Compound  Symmetry  System  Method  Result
BaFe2SnO6  P4/mmm, No. 123  -  r2SCAN  volumetric mass density 6.574 g/cm³; mean nearest-neighbor separation 2.087 Å; lattice constant a 3.893 Å; unit-cell parameter c 7.730 Å; average Fe-site bond length (6 nearest neighbors) 1.942 Å
Au5Ag4Sb  P3m1, No. 156  at a pressure of 8 GPa  PBEsol  N(E) within ~0.2 eV of EF 0.266 states/eV per atom